Computed values

SnSb2Se2Te2, free-standing 2D crystal, two layers, parallel, Te over Te
functional: HSE06@PBE
remark: doubtful: the gap is so narrow that the bands may be crossed or inverted
calculated Eg^dir: 0.212 eV

Bi2Se2Te, free-standing 2D crystal, two layers, parallel, Se over Bi
functional: DFT (LDA)
calculated Eg^dir: 0.764 eV

SnSSe, sheet
functional: optB86b-vdW
calculated Eg^dir: 1.337 eV

GeSb2S4, free-standing 2D crystal
functional: DFT-HSE06
calculated Eg^dir: 0.665 eV